Simulation summary

| formula | system | method | remark | solute segregation energy, referenced to a substitutional site in bulk RhAl (negative values favour segregation) [eV] |
|---|---|---|---|---|
| Al-site S at the [1-10] symmetric tilt Σ3 (112) grain boundary in CsCl-type RhAl | substituting for Al 1.3 Å from the boundary plane, one solute atom per 0.87 nm² | r2SCAN meta-GGA | not checked against measurements | -1.37 |